Computed values

As2O2S in P1, no. 1, gap: G0W0, wavelength: 193, period: 100, width: 30, height: 150
functional: Meep, on r2SCAN+rVV10 with the gap of G0W0@r2SCAN
wire-grid PER at 193 nm: 37.8 dB
TM transmittance of the wire-grid polarizer at 193 nm: 25 %